{"formula": "Ta6Pd7", "sg": "R-3m", "xc": "DFT (PBEsol)", "formation energy [eV/atom]": -0.19}
{"formula": "Pd2Co2GeSi", "sg": "P4mm, no. 99", "xc": "TM", "formation energy [eV/atom]": -0.16}